Computed values

triclinic V4Si4O13 (P-1, triclinic) | r²SCAN+U | shear modulus of elasticity: 55 GPa | elastic modulus (E): 143 GPa
CaNi15Zn24 (P-1) | r2SCAN | shear modulus of elasticity: 45 GPa | elastic modulus (E): 119 GPa
hexagonal CaNi2Zn3 (P6/mmm, hexagonal) | r2SCAN | shear modulus of elasticity: 48 GPa | elastic modulus (E): 123 GPa
hexagonal CuVMo2N4 (P-6m2, hexagonal) | r2SCAN | shear modulus of elasticity: 133 GPa | elastic modulus (E): 347 GPa
Ta2GaN (P63/mmc) | r2SCAN | shear modulus of elasticity: 110 GPa | elastic modulus (E): 286 GPa
ThOs2P2 (P3221) | r2SCAN | shear modulus of elasticity: 72 GPa | elastic modulus (E): 193 GPa
orthorhombic MgNiIr5CdB2 (Cmmm, orthorhombic) | r²SCAN+U | shear modulus of elasticity: 93 GPa | elastic modulus (E): 248 GPa
δ′-LiAl3 (Pm-3m) | r2SCAN | shear modulus of elasticity: 50 GPa | elastic modulus (E): 120 GPa